According to r2SCAN + Boltzmann transport, B1 CNb (remark: this method missed its lab check) has a phonon-limited electrical resistivity at 295 K of 24.6 micro-ohm cm and a phonon-limited electrical resistivity at 373 K of 32.2 micro-ohm cm.